Q: What does a collision-limit estimate on CCSD(T)//PBE0-D3(BJ) give for the gas-phase reaction AsH2Me → AsH2 + Me (remark: not checked against measurements)?
A: The upper-limit estimate of log10(k∞ / s⁻¹) at T = 200 °C is -11.0, the upper-limit estimate of log10(k∞ / s⁻¹) at T = 300 °C is -6.0 and the upper-limit estimate of log10(k∞ / s⁻¹) at T = 400 °C is -2.4.